When Sb<sub>3</sub>AlNAs<sub>3</sub> (Cm, #8) (under biaxial strain of -1.5% in the (001) plane) is calculated with DFT (LDA), the energy relative to the unstrained cell is 2.707 meV/atom and the mean in-plane stress, positive in tension is -1.270 GPa.
When Al2O3 (R3m) (-1.2% biaxial strain in the (10-10) plane) is calculated with rMS-RPBEl, the energy relative to the unstrained cell is 3.164 meV/atom and the mean in-plane stress, positive in tension is -4.289 GPa.
We ran MACE-MPA-0 (machine-learned potential) on KRbS (P6<sub>3</sub>/mmc, #194) (remark: doubtful: the cell is unstable against strain in DFT) and found that its elastic constant C11 is 30.41 GPa, its elastic constant C12 is 33.57 GPa, its elastic constant C13 is 8.14 GPa, its elastic constant C33 is 26.52 GPa and its elastic constant C44 is 11.62 GPa.
When Ru4Zn2SnGe (P4/mmm) is calculated with SevenNet-l3i5 (machine-learned potential), the bulk modulus is 192 GPa.